Simulation summary

According to ωB97M-V/SMD//B3LYP-D4, aqueous-phase Si–O bond scission in the SiO2 model cluster Si(OH)2F-OSiH3 by H2O with the assistance of H2PO4⁻ (1 M etchant, 3 more waters treated explicitly, associative channel) (remark: this method missed its lab check) has an electronic energy of the reactant complex relative to the isolated reactants of -60.9 kJ/mol, a ΔE‡_el (separated reactants → TS1, Si-O bond formation) of -27.4 kJ/mol, an electronic energy of INT1 (adduct) relative to the isolated reactants of -37.5 kJ/mol, an electronic energy of the second transition state (hydrogen transfer) with respect to the isolated reactants of -29.5 kJ/mol, an E_el(INT2, adduct) − E_el(separated reactants) of -34.2 kJ/mol and an E_elec of the Si–O cleavage/H-transfer transition state TS3 relative to the sum of the isolated reactant energies of -18.9 kJ/mol. According to optB88-vdW//rev-vdW-DF2, Al(CH3CH(CH2)CH3)3 adsorbed on Al/Ni-terminated NiAl(110) precovered with 12.2 Al per nm² (periodic surface cell of 1.64 square nanometres) (remark: the same calculation in rev-vdW-DF2 missed its lab check on clean surfaces) has an E_ads (negative if bound) of -1.28 eV. According to PBEsol (partly with r2SCAN force constants) + T-matrix and Boltzmann transport, the point defect As_Ga in ZnInGaO4 (R3m) (ordered structure, charge state +2, phonon-carrier scattering neglected, defect concentration 1×10²⁰ cm⁻³, directionally averaged) (remark: the same calculation in r2SCAN missed its lab check on dopants that give free carriers; the defect's scattering is probably a little low; the real, disordered material conducts heat much less well; probably a little high, from the phonon mesh) has a relative reduction in κ_ph (300 K) of 9.6 % and a 1/κ_defective − 1/κ_pristine at 300 K of 4.6 m K/kW. At the RPBE level, the fcc Ir(111) / melt-quenched Ta2N (≈ 10 Å) / fcc Ir(111) trilayer (lowest-energy structure out of 3 small models, stacking bottom to top, close-packed rows parallel, leads twin-related to each other) (remark: the same calculation in r2SCAN missed its lab check; a learned potential made the glass) shows a rigid W_sep at the weakest rigid cut of 3.02 J/m2, a work of separation after relaxation at the weakest rigid cleavage plane of 2.84 J/m2, a W_sep (rigid), lower Ir to Ta2N of 5.71 J/m2 and an unrelaxed work of separation of the Ta2N/upper Ir interface of 5.43 J/m2. According to DFT-HSE06, the point defect W_i in 2H-MoS2 has a nearest-neighbour W–S distance, charge state +3 of 2.44 angstrom, a nearest-neighbour W–S distance, charge state +2 of 2.43 angstrom, a nearest-neighbour W–S distance, charge state +1 of 2.41 angstrom, a nearest-neighbour W–S distance, charge state 0 of 2.25 angstrom, a nearest-neighbour W–S distance, charge state -1 of 2.21 angstrom and a nearest-neighbour W–S distance, charge state -2 of 2.20 angstrom. At the PBE0-D3(BJ)/SMD//B3LYP-D4 level, the aqueous cleavage of the Si-Si bond of Si(OH)3-SiH2OH (a cluster model of silicon) by OH⁻ (3 further explicit waters, etchant at 1 mol/L, associative path) (remark: this method missed its lab check; the change with temperature is unreliable) shows a log10 of the pseudo-first-order Eyring rate constant per bond in s⁻¹ at 80 °C and 1 mol/L etchant of 4.9. According to ωB97M-V/SMD//B3LYP-D4, hydrolytic Si–N scission by liquid H2O in a Si(NH2)3-N(SiH3)2 cluster representing silicon nitride (3 additional explicit water molecules, pure water, associative mechanism) (remark: this method missed its lab check; the change with temperature is unreliable; probably overstates the barrier, as another protonated group would leave first; ωB97M-V's Si-N barriers are far below those from measured etch rates) has an activation free energy at 80 °C (largest rise from the reactants or any earlier minimum, on or off the pathway) of 93.2 kJ/mol, a log10 of the per-bond transition state theory rate in s⁻¹ at 80 °C in pure H2O of -0.9, an activation free energy at 160 °C (largest rise from the reactants or any earlier minimum, on or off the pathway) of 107.3 kJ/mol and a log10 of the per-bond transition state theory rate in s⁻¹ at 160 °C in pure H2O of 0.0. According to ωB97M-V//r2SCAN+rVV10 with a CCSD(T) cluster correction, the etch step (*O)SiF3 + HCl(g) → *OH + SiClF3(g) (HCl breaking the last Si-O back bond; once the site has reacted with 2 HF) on amorphous SiO2 surface with 4.1 OH nm⁻² (reactant-state bonds at one Si centre: r(Si–F) = 1.56/1.57/1.57 Å, r(Si–O) = 1.60 Å, cell area = 1.45 nm²) (remark: not checked against measurements; a better way to the gas may need less; one patch of a glass that a learned potential made; one site of one small amorphous model; the surface is metastable, as it has a lower form) has a desorption energy of the product molecule of 0.37 eV. At the LAK on r2SCAN geometries level, a Ga atom (neighbours O at 1.82, 1.84, 1.86 and 1.89 Å; nearest metal Ga at 2.84 Å; 2.54 Å from the defect) at interstitial H (charge 0; as H on metal; nearest metals Ga at 2.0 Å, Ga at 2.1 Å, Ga at 2.3 Å, Ga at 2.5 Å and Ga at 3.0 Å) in amorphous Ga-Zn-O with Ga:Zn = 5:1 (remark: a learned potential made the glass; this form is never the stable one in HSE06) shows an atomic s spin population ρ_s in the PAW sphere of -0.002 electrons, a p spin population ρ_p inside the atom's PAW sphere of -0.004 electrons and a d contribution to the atomic spin moment inside the PAW sphere of -0.001 electrons. According to r2SCAN+rVV10, Pt_6/h-BN monolayer (no reaction with the surface) (remark: this method missed its lab check; the program warned about an electronic state; the flat form isn't level) has an energy of the heaped or upright form less the flat-lying form of -1.60 eV. According to DFT-HSE06, the H_i–Cu_Ga pair in zinc blende GaAs (F-43m) (most stable configuration of each charge state) has a CTL (0/-1) referenced to the valence band edge, cell volume changed hydrostatically by -1.5% of 0.164 eV, a CTL (0/-1) referenced to the valence band edge, cell volume changed hydrostatically by +1.5% of 0.169 eV, a thermodynamic transition level 0/-1 above the valence band edge for -2% biaxial strain on (001), in the most stable defect orientation of 0.149 eV, a thermodynamic transition level 0/-1 above the valence band edge for +2% biaxial strain on (001), in the most stable defect orientation of 0.094 eV, a defect level E(0/-1) − E_v in the most stable orientation, uniaxially stressed along [110] to -1% strain of 0.156 eV and a defect level E(0/-1) − E_v in the most stable orientation, uniaxially stressed along [110] to +1% strain of 0.155 eV. At the ωB97M-V/C-PCM//B3LYP-D4 level, the aqueous cleavage of the B-O bond of B(OH)2-OSi(OH)3 (a cluster model of borosilicate glass) by water (helped by NH4⁺) (1 M etchant, 3 more waters treated explicitly, associative channel) (remark: this method missed its lab check; the change with temperature is unreliable) shows a log10 of the pseudo-first-order Eyring rate constant per bond in s⁻¹ at 80 °C and 1 mol/L etchant of 0.8. At the a collision-limit estimate on ωB97M-V//PBE0-D3(BJ) level, the gas-phase reaction Al(NMe2)2(OH) → Al(NMe2)(OH) + NMe2 (remark: not checked against measurements) shows a common logarithm of an upper bound on the high-pressure-limit rate constant in s⁻¹ at 200 °C of -23.0, a common logarithm of an upper bound on the high-pressure-limit rate constant in s⁻¹ at 300 °C of -15.6 and a common logarithm of an upper bound on the high-pressure-limit rate constant in s⁻¹ at 400 °C of -10.4. According to PBE0-D3(BJ)//ωB97X-D3(BJ), the product complex of the gas-phase reaction Al(CH3CH(CH3)O)(CH3)2 + Si(OCH3)(OSiH3)3 → Al(OSi(OSiH3)3)(CH3)2 + CH3CH(CH3)OCH3 (singlet; second reactant: a molecular model of a methoxy group; surface modeled: silica) (remark: not checked against measurements) has a H_rel (298 K, separated reactants as zero) of -144.3 kJ/mol. According to scalar-relativistic MP2, an isolated Si⁰–Cd⁰ atom pair (energies in the center-of-mass system, collision at zero impact parameter, lowest state found) (remark: not checked against measurements) has a distance of closest approach r_0 at E = 1000 eV of 0.539 angstrom and a distance of closest approach r_0 at E = 3000 eV of 0.3667 angstrom. At the transition-state theory on rev-vdW-DF2//r2SCAN+rVV10 level, the reaction SiHCl3 → SiHCl2* + Cl* on buckled-dimer p(2×2) phase of the clean (100) face of silicon (supercell area 1.18 nm², p_gas = 10 Pa) (remark: this method missed its lab check on sticking probabilities; a lower path may exist) shows a lg(r_net / s⁻¹) per site, competing pathways excluded, T = 150 °C of 1.9, a lg(r_net / s⁻¹) per site, competing pathways excluded, T = 250 °C of 1.6, a lg(r_net / s⁻¹) per site, competing pathways excluded, T = 350 °C of 1.3 and a lg(r_net / s⁻¹) per site, competing pathways excluded, T = 450 °C of 1.2.